Simulation summary

When the recoil ejection of S from the surface of pristine Mo(100) after an uptake of 15.2 S atoms nm⁻² (kick along the outward normal to the S atom, which has 3 S-Mo bonds to the surface and is outermost, 0.79 nm² cell at 0 K) is calculated with r2SCAN+rVV10 on r2SCAN geometries (remark: the same calculation in r2SCAN missed its lab check on differences between elements' cohesive energies), the energy required to fully detach neutral S without re-optimisation of any atomic positions is 6.17 eV. When the recoil ejection of O from the surface of adsorbate-free ZnO(10-10) (wurtzite) (kick 50° from the outward normal at a random open azimuth to the O atom, which has 3 O-Zn bonds to the surface and is outermost, 1.34 nm² cell at 0 K) is calculated with PBEsol on r2SCAN geometries (remark: not checked against measurements), the energy required to fully detach neutral O without re-optimisation of any atomic positions is 6.48 eV. We ran PBEsol on r2SCAN geometries on the recoil ejection of ZnCl from the surface of initially bare amorphous InGaZnO4, then modified (added HCl: 6.0 per nm²) (kick along the outward normal to the group ZnCl as a whole, which has 1 Zn-O and 2 Zn-Cl bonds to the surface and whose Zn lies 1.76 Å below the highest atom, 1.16 nm² cell at 0 K) (remark: not checked against measurements; a learned potential made the glass) and found that its energy cost of removing a neutral ZnCl group with both fragment and surface held rigid is 6.15 eV. We ran r2SCAN+rVV10 on r2SCAN geometries on the recoil ejection of HfF4 from the surface of rearranged form of amorphous HfO2 with F, then modified (O replaced by 2 F: 2.5 per nm²) (kick along the outward normal to the group HfF4 as a whole with ligands that it shared with its neighbours, which has 1 Hf-F, 1 Hf-O and 3 F-Hf bonds to the surface and whose Hf lies 1.86 Å below the highest atom, 1.19 nm² cell at 0 K) (remark: not checked against measurements; a learned potential made the glass) and found that its energy cost of removing a neutral HfF4 group with both fragment and surface held rigid is 12.04 eV.